compound; case; theory; remark; result
Ni(iPr-dad)2 adsorbed on Al-terminated Ni2Al3(10-11); iPr-dad: 1,4-diisopropyl-1,4-diazabutadiene; rev-vdW-DF2; this method missed its lab check; "adsorption energy (negative if bound) -2.54 eV; formation energy (against Ni(s), CH4(g), NH3(g) and H2(g)) 13.21 eV"
second transition state in the aqueous cleavage of the Si-O bond of Si(SiH3)3-OH (a cluster model of silicon) by water; "3 further explicit waters, in pure water, associative path; at this point: Si-O breaks and 2 H transfers"; ωB97M-V/SMD//B3LYP-D4; -; "Si-O Wiberg bond order (bond to the leaving group) 0.45; intrinsic atomic orbital charge on the central Si 0.76 e; intrinsic atomic orbital charge on the leaving O -0.88 e"
AlH3(N(CH3)3) adsorbed on Rh(111) precovered with 1.9 acac per nm²; 1.57 nm² cell, acac: acetylacetonate; rev-vdW-DF2; "this method missed its lab check on clean surfaces; it may split as it lands; the clean surface's cell may differ in width"; change in adsorption energy from the clean surface (positive if weaker) 0.35 eV
Si; (Au_Si + Sn_Si) complex, charge +1, spin 1, about C3v symmetry, nucleus: Si with 3 Si at 2.34 to 2.37 Å and 1 Sn at 2.54 Å, 4.24 Å from the atom with the most spin, mean of 3 alike; r2SCAN on HSE06 geometries; "the ground state is unsure; the isotropic part lacks core polarization"; "isotropic ²⁹Si hyperfine coupling a -3.76 MHz; axial ²⁹Si hyperfine coupling b (A∥ = a + 2b) -1.67 MHz"
baddeleyite (ZrO2); (La_Zr + N_O) complex, charge +3, spin 1/2, on the O site with 3 Zr at a mean 2.09 Å, about C1 symmetry, nucleus: O with 4 Zr at 2.11 to 2.29 Å, 2.56 Å from the atom with the most spin; HSE06; -; "principal ¹⁷O hyperfine value (smallest in size) -6.30 MHz; principal ¹⁷O hyperfine value (middle in size) -6.36 MHz; principal ¹⁷O hyperfine value (largest in size) -15.2 MHz; core-polarization part of the isotropic ¹⁷O hyperfine coupling 2.05 MHz"
In-Ga-Zn oxide (amorphous, 1:4:1 metal atomic ratio); "O atom (of a hydroxyl; neighbours Ga at 2.08 Å (which has 5 O), Ga at 2.12 Å (5 O), In at 2.28 Å (3 O); H at 0.974 Å; 0.97 Å from the defect) at interstitial H (charge -1; as a hydroxyl; nearest metals Ga at 2.4 Å, Ga at 2.5 Å, In at 2.5 Å, Ga at 3.3 Å and Ga at 3.5 Å)"; r2SCAN ΔSCF; "a learned potential made the glass; the structure isn't a minimum in HSE06; metals trap two of the electrons, and in HSE06 such forms are almost never as stable as charge +1; includes a lasting rearrangement of the glass; without the cell's charged background, about 0.2 eV higher per unit of positive charge"; core-level O 1s binding-energy shift (relative to its element's mean in the defect-free film) 1.33 eV
non-crystalline Ga-Zn oxide of metal composition Ga:Zn = 1:1; "O atom (bonded to 3 Ga; 3.21 Å from the defect) at interstitial H (charge +1; as a hydroxyl; nearest metals Zn at 2.5 Å, Ga at 2.5 Å, Ga at 2.5 Å, Ga at 2.6 Å and Zn at 2.8 Å)"; HSE06 on r2SCAN geometries; "such values missed their lab check; a learned potential made the glass; includes a lasting rearrangement of the glass"; quadrupole coupling C_Q of ¹⁷O 6.04 MHz
H interstitial in amorphous In-Ga-O (In:Ga = 1:2); 180-atom cell, configuration 2; DD-PBE0 + transition-state theory with r2SCAN prefactors; "a learned potential made the glass; the activation energy is too high, to judge by measurements"; "activation energy of the defect's diffusivity (charge +1, 100 to 400 °C) 1.09 eV; log10 of the diffusivity's Arrhenius prefactor in cm²/s (charge +1, 100 to 400 °C) -1.9"
OH-terminated amorphous SiO2 (4.1 OH nm⁻²); "P atom (in ClOP; bonded to O and Cl, and to 2 O of the surface) of the adsorbed product of the step O-H* + O-POCl2* → (O)2POCl* + HCl (earlier: POCl3 binds at O-H and loses Cl as HCl), adsorbed at an areal density of 0.69/nm²"; HSE06 ΔSCF on r2SCAN+rVV10 geometries; "not checked against measurements; one small patch, and a learned potential made the glass; the surface is metastable, as it has a lower form; the product may have lower forms"; core-level P 2p3/2 binding-energy shift (relative to P bonded to O and 3 Cl in gaseous POCl3) -0.28 eV
In-Ga-Zn oxide (amorphous, 3:2:1 metal atomic ratio); "Ga atom (bonded to 5 O; to 4 O without the defect; 2.98 Å from the defect) at interstitial H (charge -1; as a hydroxyl; nearest metals Ga at 2.4 Å, In at 2.7 Å, Ga at 2.8 Å, Ga at 3.0 Å and Ga at 3.0 Å)"; r2SCAN; "such values missed their lab check; a learned potential made the glass; metals trap two of the electrons, and in HSE06 such forms are almost never as stable as charge +1"; "quadrupole coupling C_Q of ⁷¹Ga 12.0 MHz; field-gradient asymmetry η 0.49"
single-layer Al2Te3 with an α-In2Se3-type structure; geometry optimized from a polar guess, CN 4 metal at the bottom and CN 6 metal at the top; r2SCAN+rVV10; not checked against measurements; "valence band maximum relative to the vacuum above (at 0.26 of the way from Γ to M) -5.857 eV; conduction band minimum relative to the vacuum above (at M) -4.680 eV"
a shorted capacitor of wurtzite Al0.67Sc0.33N (0001) between Pt(111) electrodes; 8 cation planes thick, ordered alloy with zigzag chains of the rarer cation, fcc Pt strained to fit the film, abrupt single-domain model, polarized from bottom to top, with one added N atom in the layer of cation plane 6 from the bottom, one per 55 Å², neutral cell, planes counted from the interface that the polarization points away from; r2SCAN+rVV10; not checked against measurements; "out-of-plane polar cation-anion offset in cation plane 1 0.45 Å; out-of-plane polar cation-anion offset in cation plane 2 0.53 Å; out-of-plane polar cation-anion offset in cation plane 3 0.52 Å; out-of-plane polar cation-anion offset in cation plane 4 0.51 Å; out-of-plane polar cation-anion offset in cation plane 5 0.51 Å; out-of-plane polar cation-anion offset in cation plane 6 0.64 Å"
the reaction Al(CH3)3F* → Al(CH3)2F* + CH3* on Al/Ru-terminated RuAl(110); -; r2SCAN+rVV10//rev-vdW-DF2; "the same calculation in rev-vdW-DF2 missed its lab check; a bond is so stretched that an adsorbate may be little more than its pieces; the slab's lower magnetic state isn't used"; activation barrier from the adsorbed reactant 0.12 eV
In-Ga-Zn oxide (amorphous, 1:2:1 metal atomic ratio); "O atom (of a hydroxyl; neighbours Ga at 1.87 Å (which has 4 O), Zn at 2.28 Å (3 O), In at 2.41 Å (6 O); H at 0.973 Å; 0.97 Å from the defect) at interstitial H (charge -1; as a hydroxyl; nearest metals Zn at 2.2 Å, Ga at 2.2 Å, In at 2.7 Å, Zn at 2.8 Å and Ga at 3.1 Å)"; HSE06 on r2SCAN geometries; "such values missed their lab check; a learned potential made the glass; metals trap two of the electrons, and in HSE06 such forms are almost never as stable as charge +1; the sign means little, as η is near 1"; "quadrupole coupling C_Q of ¹⁷O 6.24 MHz; field-gradient asymmetry η 0.80"
otherwise clean AlN(10-10); "reaction NH3(g) + C2H5* → NH2* + C2H6(g) (exchange with a surface group; the molecule's H atom bonds to the surface group's C atom, and the rest of the molecule stays on the surface) at a surface Al atom, a neighbouring N bears H, 1.23 nm² cell"; HSE06-D3(BJ)//r2SCAN+rVV10; not checked against measurements; "adsorption energy before reaction (negative if bound) -2.04 eV; reaction energy (from the separated reactants to the separated products) -0.98 eV; reaction energy (from the separated reactants to the adsorbed products, before desorption) -1.50 eV; desorption energy of the gaseous product 0.52 eV"
transition state for gas-phase ligand exchange between ZrF4 and BCl3 to give ZrClF3 and BCl2F; singlet PES, step 2/2; ωB97X-D3(BJ); -; "Zr-F distance (bond that the reaction breaks) 2.28 Å; Zr-F Mayer bond order (bond that the reaction breaks) 0.24; B-Cl distance (bond that the reaction breaks) 2.16 Å; B-Cl Mayer bond order (bond that the reaction breaks) 0.54; Zr-Cl distance (bond that the reaction forms) 2.48 Å; Zr-Cl Mayer bond order (bond that the reaction forms) 0.71"
amorphous In-Zn oxide (In:Zn = 1:2); "O atom (bonded to 2 In and 2 Zn; 3.56 Å from the defect) at an O vacancy holding two H (charge +2; as one H on metal and a hydroxyl; the missing O was bonded to 2 In and 2 Zn; nearest metals Zn at 1.9 Å, In at 2.4 Å, Zn at 2.7 Å, In at 2.7 Å and Zn at 3.1 Å)"; LAK on r2SCAN geometries; "such values missed their lab check; a learned potential made the glass"; quadrupole coupling C_Q of ¹⁷O -2.51 MHz
Al(CH3)2I(ads) → Al(CH3)2(ads) + I(ads) on Al-terminated D023-ZrAl3(110); -; rev-vdW-DF2; this method puts whole depositions too far uphill; reaction energy (each species adsorbed separately) -0.23 eV
Sb4 cluster on Ag(111); unreacted with the surface; RPBE; the same calculation in r2SCAN+rVV10 missed its lab check; energy of the heaped or upright form less the flat-lying form 1.02 eV
a bilayer of α-In2Se3-type Ga2S3 (fourfold side down) sliding from AbBcA BcCaB to AbBcA CaAbC stacking; sites lettered from the bottom, anions in capitals; optB86b-vdW; not checked against measurements; peak interlayer shear stress (out of AbBcA BcCaB stacking) 361 MPa
H interstitial defect near the HfO2–GaN(0001) interface; 1.1 Å into the amorphous HfO2 from interface 1, the Ga face, (0001), of GaN against HfO2, bonded to 1 O at charge +1, bonded to 1 Ga + 1 Hf at charge -1; r2SCAN; "one site in one model; the H stays a proton, with its electrons on the stack's own atoms; its depth differs with its charge; the same calculation in HSE06 missed its lab check"; effective correlation energy U (charge 0) -3.59 eV
In-Ga-Zn oxide (amorphous, 1:3:6 metal atomic ratio); "In atom (neighbours O at 2.08, 2.10 and 2.14 Å; nearest metal Zn at 2.96 Å; 3.41 Å from the defect) with the most spin in its sphere at an O vacancy holding one H (charge 0; as H on metal; the missing O was bonded to 4 Zn; nearest metals Zn at 1.8 Å, Zn at 2.2 Å, Zn at 2.8 Å, Zn at 2.9 Å and In at 3.4 Å)"; LAK on r2SCAN geometries; "not checked against measurements; a learned potential made the glass; it may ionize in a larger cell; the isotropic part lacks core polarization; this form is never the stable one in HSE06"; "isotropic ¹¹⁵In hyperfine coupling 6799 MHz; principal ¹¹⁵In hyperfine value (smallest in size) 6727 MHz; principal ¹¹⁵In hyperfine value (middle in size) 6732 MHz; principal ¹¹⁵In hyperfine value (largest in size) 6939 MHz"
GaP (gallium phosphide); point defect Ti_Ga, charge 0, spin 1/2, about D2 symmetry, nucleus: P with 4 Ga at 2.35 to 2.36 Å, 5.97 Å from the atom with the most spin, mean of 4 alike; DD-PBE0 on HSE06 geometries; the isotropic part lacks core polarization; "isotropic ³¹P hyperfine coupling a 4.48 MHz; axial ³¹P hyperfine coupling b (A∥ = a + 2b) 0.54 MHz"
the aqueous oxidation of the Si-Ge bond of SiH(OH)2-GeH3 (a cluster model of SiGe) by H2O2 with HF; 3 further explicit waters, etchant at 1 mol/L, its parts already together, multistep oxidation; ωB97M-V/SMD//B3LYP-D4; this method missed its lab check; "Gibbs energy of the reactant complex relative to the separated reactants (25 °C) 13.2 kJ/mol; Gibbs energy of the first transition state relative to the separated reactants (Si-O forms and H transfer, 25 °C) 63.6 kJ/mol; Gibbs energy of the first intermediate relative to the separated reactants (adduct, 25 °C) 62.1 kJ/mol; Gibbs energy of the second transition state relative to the separated reactants (H transfer, 25 °C) 66.1 kJ/mol; Gibbs energy of the second intermediate relative to the separated reactants (adduct, 25 °C) 45.1 kJ/mol; Gibbs energy of the third transition state relative to the separated reactants (Ge-O forms, Si-Ge breaks, O-O breaks and H transfer, 25 °C) 85.3 kJ/mol"